formula, system, functional, remark, "Zn 1s binding energy shift without final-state effects, relative to the Zn average in the defect-free film [eV]", "Zn 1s binding energy shift without final-state effects, relative to the same atom in the absence of the defect [eV]"
amorphous InGaZnO4 of low density (4.75 g/cm³), "Zn atom (bonded to 4 O; 2.51 Å from the defect) at interstitial H (charge +1; as a hydroxyl; nearest metals Ga at 2.4 Å, Zn at 2.5 Å, Zn at 2.7 Å, Zn at 2.7 Å and Zn at 3.2 Å)", r2SCAN, "not checked against measurements; a learned potential made the glass; without the cell's charged background, about 0.2 eV higher per unit of positive charge; with the core hole its sign may differ", -0.03, 0.34